DFT results

Within ωB97M-V/C-PCM//B3LYP-D4, the aqueous oxidation of the Si-Si bond of Si(BH3⁻)(SiH3)(OH)-SiH3 (a cluster model of silicon with boron) by HO2⁻ (microsolvated by 3 additional H2O, c(etchant) = 1 mol/L, oxidation in multiple steps) (remark: this method missed its lab check; the change with temperature is unreliable; continuum solvation is poor at so high a charge) is found to have a log10(k_Eyring/s⁻¹) per bond at 80 °C with 1 mol/L etchant of 3.1. A Ga atom (bonded to 4 O at 1.81 to 1.94 Å) in reduced-density amorphous InGaZnO₄ (ρ = 5.24 g cm⁻³) (quenched structure 7, no defects) was studied in LAK on r2SCAN geometries (remark: such values missed their lab check; a learned potential made the glass; the sign means little, as η is near 1), where its ⁷¹Ga NMR quadrupolar coupling parameter C_Q equals 23.0 MHz. Within r2SCAN meta-GGA, a Zn atom (bonded to 4 O; 3.78 Å from the defect) at an O vacancy holding two H (charge 0; as two H on metals; the missing O was bonded to 2 In and 2 Zn; nearest metals Zn at 1.9 Å, In at 2.1 Å, In at 2.2 Å, Zn at 3.0 Å and Zn at 3.3 Å) in a-InZnO (In:Zn = 1:2) (remark: not checked against measurements; a learned potential made the glass; with the core hole its sign may differ) is found to have an initial-state contribution to the Zn 1s binding energy shift from the average over Zn atoms in the defect-free film of 0.00 eV and an initial-state contribution to the Zn 1s binding energy shift, referenced to the same atom with no defect present of -0.04 eV. Within r2SCAN+rVV10//rev-vdW-DF2, the reaction NHNH* → 2 NH* on N/Ti-terminated TiN(100) (remark: the same calculation in rev-vdW-DF2 missed its lab check) is found to have an intrinsic activation energy of the surface step, from the adsorbed reactant of 1.57 eV and a transition-state energy referenced to the vapour-phase reactant of -0.74 eV. the gas-phase dissociative electron attachment e⁻ + 2-C4F8 → CF3CFCFCF2⁻ + F (parent molecule: (E)-octafluoro-2-butene) was studied in ωB97M-V//ωB97X-D3(BJ) (remark: not checked against measurements), where its thermodynamic threshold energy at 0 K equals 2.77 eV. Within B2GP-PLYP-D3(BJ)//ωB97X-D3(BJ), gaseous Hf(OMe)4(NHMe2) (name: (dimethylamine)tetramethoxohafnium) (remark: not checked against measurements; DFT may falsely share the charge between the ion's pieces) is found to have an adiabatic ionisation energy (cation relaxes to weakly associated fragments) of 7.81 eV. tetragonal (P42/nmc) ZrO2 with N on 1.56% of the anion sites and F on 1.56% of the anion sites (σ = 0, Zr₃₂O₆₂NF supercell) was studied in r2SCAN+rVV10 (remark: this method missed its lab check), where its mean strain-clamped static permittivity, electronic plus ionic equals 50.4, its smallest eigenvalue of the static ε_r tensor at zero strain change equals 18.6, its intermediate principal value of the clamped static dielectric tensor equals 64.0 and its greatest principal value of the static relative permittivity tensor at zero strain change equals 68.6. An F atom (in F5Mo; bonded to Mo; F-Mo 1.85 Å) of reacted MoF6 (split into F5Mo (on O and Ti) and F (on Ti)) on clean anatase TiO₂(101) surface (surface coverage 0.86 nm⁻²) was studied in r2SCAN on r2SCAN+rVV10 geometries (remark: other products may be lower), where its ground-state Bader charge of F equals -0.55 e, its Bader atomic charge q(F) in the core-hole final state, hole charge counted equals 0.06 e and its screening electrons gained by the adsorbate with the core hole (Bader count, which overstates charge transfer) equals 0.38. The reaction SiH2(g) + Cl* → SiH2Cl* (insertion in a surface bond) at a surface Si atom on (110) face of silicon capped with chlorine atoms (1.25 nm² surface cell) was studied in HSE06-D3(BJ)//r2SCAN+rVV10 (remark: not checked against measurements; a structure isn't fully relaxed; includes the strain of a crowded layer), where its apparent barrier referenced to separated reactants equals -0.14 eV. The reaction Ru(tmm)(CO)3 → Ru(tmm)(CO)2* + CO (Ru(tmm)(CO)3 = tricarbonyl(trimethylenemethane)ruthenium) at a full inhibitor layer of bis(dimethylamino)dimethylsilane (bound by SiMe2(NMe2)2 + H* → SiC4H12N* + C2H7N; 1.4 per nm²) on native copper oxide modeled as Cu₂O(100) with 5.6 bridging OH nm⁻² (1.43 nm² supercell) was studied in r2SCAN+rVV10, where its Bader charge on the reacting O atom in the transition state equals -1.19 e, its Bader charge on the reacting Ru atom in the transition state equals 0.82 e and its Bader charge on the reacting C atom in the transition state equals 1.01 e. The reaction Ge-O + H2O → Ge-OH + H-O of one molecule with one Ge-O bond in amorphous GeO2 (at one 1.75 Å bond picked as typical, with the attacked Ge bonded to 4 O, and the leaving O to 2 Ge at an angle of 132° to the bond) was studied in r2SCAN+rVV10 (remark: barely checked against measurements; a learned potential made the glass; other bonds change too; probably about 0.2 eV too low, to judge by coupled cluster on molecules; the attacked bond doesn't fully break), where its E_act with respect to the molecule's most favorable state next to the bond equals 1.30 eV. Within r2SCAN meta-GGA, Cl substituting for Co at the coincidence interface of Si-terminated CoSi2(111) with Ti(0001) (A = 0.86 nm² per solute, coincidence lattice of 7:12 surface meshes, azimuthal rotation 10.9°, Ti strained by -2.2% and -2.2%) (remark: this method missed its lab check; an idealized interface, with no sites tried inside the Ti; the partner has distorted; the fracture surfaces are metastable; a lower, rearranged form isn't counted; the host has moments that may be an artifact; the interface was relaxed in a higher electronic state; the conductor would break within itself first) is found to have a Rice-Wang change in work of separation per solute atom, solute on the Ti fracture surface (negative if embrittling) of -5.06 eV and a ΔW_sep (solute on the Ti fracture surface) of -0.95 J/m². Within rev-vdW-DF2, atomic Al adsorbed on Mo(321) precovered with 5.4 Al per nm² (1.11 nm² cell) is found to have a shortest Al-Mo distance (adsorbate Al, surface Mo) of 2.58 Å and a shortest bond from adsorbate Al to surface Al of 2.75 Å. aluminum-doped HfO₂ in the polar Pca2_1 phase, Al on 6.25% of cation sites with compensating V_O on 1.56% of O sites ((001) layer under equibiaxial strain of -2%, one Hf₃₀Al₂O₆₃ special quasi-random cell, domain-wall-free switching through Pbcm with oxygen displaced across the cation layers) was studied in r2SCAN+rVV10 (remark: not checked against measurements), where its polarization reversal barrier equals 135.0 meV per formula unit, its end-point energy difference of the switching path (final minus initial) at fixed dopant arrangement equals 15.2 meV per formula unit and its spontaneous polarisation along c, taken as half the switched charge equals 70.7 μC cm⁻². The reaction O-H* + Hf(OiPr)4 → O-Hf(OiPr)3* + iPrOH (Hf(OiPr)4 = tetraisopropoxohafnium) on amorphous Ta2O5 with 4.7 OH per nm² (1.27 nm² cell, gas at 10 Pa) was studied in transition-state theory on optB88-vdW//r2SCAN+rVV10 (remark: r2SCAN+rVV10 missed its lab check on sticking probabilities; an upper limit; no saddle was found; one patch of a glass that a learned potential made; the path is probably at a poor site; the slab has a lower form), where its base-10 logarithm of the reactive sticking coefficient, 250 °C equals 0.0. Within r2SCAN meta-GGA, a C dangling bond (backed by three Si, a C adatom over a second-layer C) near the interface of nitrided SiO2 on the polar faces of 4H-SiC (0.5 Å into the amorphous SiO2 from interface 1, the Si face, (0001), of 4H-SiC against nitrided SiO2, total charge +1, reaction: C-H + H on an anion → bare C + H2) (remark: one path at one site in one model; the bonds that change differ from those named; an end point may not be fully relaxed; the path dips below its start; the reactants have a lower arrangement; the same calculation in HSE06 missed its lab check) is found to have an energy of the initial state relative to the neutral dangling bond alone, H2 in the gas and a hole at the valence edge of 4H-SiC of -2.18 eV. the reaction Ru(CH2CHCHCH2)(PhEt)* → Ru(cyclo[C(CHCH3)CHCHCHCHCH])(CH2CHCHCH2)* + H* on Ru(0001) precovered with 0.6 PhEt per nm² (1.59 nm² cell, PhEt: ethylbenzene) was studied in RPBE//rev-vdW-DF2 (remark: the reactant is unbound in this method, so this means little), where its intrinsic activation energy of the surface step, from the adsorbed reactant equals 0.39 eV. An O atom (bonded to 2 Hf at 1.98 to 2.19 Å and 1 Ta at 2.09 Å; 3.0 Å from the defect's centre; 2.0 Å into the monoclinic HfO2(001) from the electrode's outer plane) at O on N's site (in the electrode's outer plane) in a stack of (001)-oriented monoclinic HfO₂ between (001)-oriented TaN electrodes was studied in r2SCAN ΔSCF (remark: atoms' shifts narrowly missed their lab check; one small model of the interface; the stack has a lower, rebuilt form; the shift's zero is unsure by a few tenths of an eV), where its O 1s BE shift (zero at the mean line of defect-free monoclinic HfO₂(001), 3–5.5 Å from the metal) equals -0.23 eV. Within r2SCAN-D4//ωB97X-D3(BJ), gaseous NbFCl (name: chlorofluoroniobium) (remark: not checked against measurements; a ground state's spin is unsure) is found to have an EA_adiab of 0.80 eV and a vertical detachment energy of the anion of 0.85 eV. the gas-phase dissociation TeH(OEt) → TeH + OEt was studied in r2SCAN-D4//ωB97X-D3(BJ) (remark: not checked against measurements; a structure keeps a stray imaginary mode), where its energy required to break the bond at T = 0 K equals 1.82 eV. Within r2SCAN meta-GGA, an In atom (neighbours O at 2.12, 2.13, 2.14, 2.15 and 2.31 Å; nearest metal In at 3.43 Å; 4.74 Å from the defect) at an O vacancy (charge +1; the missing O was bonded to 1 In and 2 Ga; nearest metals In at 1.5 Å, Ga at 1.8 Å, Ga at 3.5 Å, Ga at 3.5 Å and In at 3.5 Å) in amorphous In-Ga oxide (In:Ga = 1:1) (remark: a learned potential made the glass; this form is never the stable one in HSE06) is found to have a s-channel spin population in the atom's projector augmented-wave sphere of 0.002 electrons, an atomic p spin population (PAW sphere) of 0.001 electrons and an atomic d spin population ρ_d within the PAW radius of 0.001 electrons. A C atom (bonded to 3 H and C; one of 4 alike) of gaseous bis(acetylacetonato)platinum (Pt(acac)2) (gas phase, single molecule) was studied in r2SCAN+rVV10, where its d_C-H equals 1.09 Å and its C–C bond length equals 1.50 Å. Within PBEsol on r2SCAN geometries, Al_Ni in a-Zr₆₁Ni₃₉ (avg. over sites) (remark: the same calculation in r2SCAN missed its lab check; a learned potential made the glass; some hops differ from the host atom's; only 2 sites gave a value; sites were chosen for an easy hop of the host's atom) is found to have a Q − Q_self for the vacancy hop, with Ni as the self-diffusing atom (barrier difference less binding) of 0.04 eV. Within transition-state theory on rev-vdW-DF2//r2SCAN+rVV10, the reaction Mo(CO)6 → Mo(CO)5* + CO* at a full inhibitor layer of aniline (bound by aniline → C6H6N* + ½ H2; 2.0 per nm²), less one molecule per cell, on bare W(110) surface (cell footprint 1.48 nm², gas pressure set to 10 Pa) (remark: not checked against measurements; from a constrained structure, not a true saddle; other bonds change too; with estimated vibrations) is found to have a log10 of net reaction events per site per second at 150 °C, disregarding competing reactions of 4.2, a log10 of net reaction events per site per second at 250 °C, disregarding competing reactions of 4.2 and a log10 of net reaction events per site per second at 350 °C, disregarding competing reactions of 4.1.